| formula | space group | case | theory | remark | result |
|---|---|---|---|---|---|
| orthorhombic CaZr2TeO8 | Cmmm | S-for-O substitution (next to 1 Ca, 1 Te and 1 Zr), 1-in-16 replacement | r2SCAN+D3(BJ) | doubtful: the cell isn't fully relaxed | substitutional energy 3.6 eV |
| Sn2GeC | C2/m | - | r2SCAN | - | mean interatomic distance between germanium and its 4 nearest neighbouring atoms 2.434 angstrom; mean interatomic distance between carbon and its 4 nearest neighbouring atoms 2.198 angstrom |
| LiLuNiGe | F-43m | neutral Lu vacancy, 32-atom cell | r2SCAN | - | calculated largest spacing between adjacent energy levels near the Fermi level 0.283 eV; calculated energy gap between occupied and unoccupied states 0.000 eV |
| tetragonal Au6Ag intermetallic | P4/mmm | Zn-for-Ag substitution, 1-in-4 replacement | r2SCAN+rVV10 | - | mean density of states in a window of roughly ±0.4 eV centred on EF 0.241 states/eV per atom |
| Sr3GeO | Pnma | (001) surface, 14.1 Å film | HSE06 | doubtful: the cell's symmetry or starting geometry may have kept it from a lower structure | calculated E_gap 0.3 eV |
| MgIn8 | - | (001) film, about 10 Å thick, with Ga for the outermost In | HSE06 | doubtful | mean density of states in a window of roughly ±0.2 eV centred on EF 0.239 states/eV per atom |
| monoclinic titanium zirconium tantalum selenide TiZr2TaSe8 | P2/m | - | rVV10 | - | atomic volume 24 Å³ per atom |
| TaNb11 intermetallic | - | (001)-oriented film, t ≈ 15 Å, outermost Nb atoms replaced with Cr | PBEsol | - | nearest-neighbor distance averaged over all atoms 2.720 angstrom; thickness between the outermost atoms 12.33 angstrom; substituent–host nearest-neighbor distance in the film 2.596 angstrom |